Computed values

HISS gives Ta2NbSe12I [P-421c] a direction-averaged hole mass mh (harmonic mean) of 0.946 m_e. r2SCAN+rVV10 predicts that the (11-20) surface of YAgOSe [R-3m] (3.9 Å film) has a theoretical bandgap of 1.6 eV. HSE12+SOC gives a 2D sheet of HgPF6Br [P1] (1-layer slab) a theoretical min. direct gap of 4.188 eV. HSE12 predicts that the (110) surface of CoCr2Te4 [C2/m] (t_film = 11.2 Å) has a magnetic moment of 1.0 μ_B/atom. HSE06 predicts that a (110) slab of magnesium metagermanate (approximately 8 Å thick, with Se on the outermost O sites) (remark: doubtful) has a conduction band minimum below the vacuum level of 4.7 eV. HSE06+D3(BJ) gives a neutral S-site vacancy in Hf2TiSSe5 [P3m1] (36-atom supercell, referenced to the pure elements) (remark: doubtful: it includes the strain energy of another functional's geometry) a formation energy of 5.1 eV. SevenNet-0 (machine-learned potential) gives the (100) surface of Mn8Co [I4/mmm] (11.0 Å film) an E_surf of 2.5 J m-2. HSE06 predicts that the (010) surface of MgRhSi2 [Cmcm] (t_film = 13.4 Å) has a theoretical bandgap of 0.0 eV.